Simulation summary

orthorhombic Cu3ZnAl2 [Imma]
functional: DFT (r2SCAN)
density of states within about 0.4 eV of the Fermi energy: 0.175 states/eV per atom